DFT results

compound & symmetry & case & theory & remark & result \\
\hline
ZnGa$_{2}$SeTe$_{3}$ & P1 & - & PBEsol & - & bulk modulus K 36 GPa \\
molybdenum diphosphide & Cmc2$_{1}$ & Cd at the Mo position ($\mathrm{Cd_{Mo}}$), 1 in 12 & rev-vdW-DF2 & doubtful: it includes the strain energy of another functional's geometry & substitution energy E$_{sub}$ 4.33 eV \\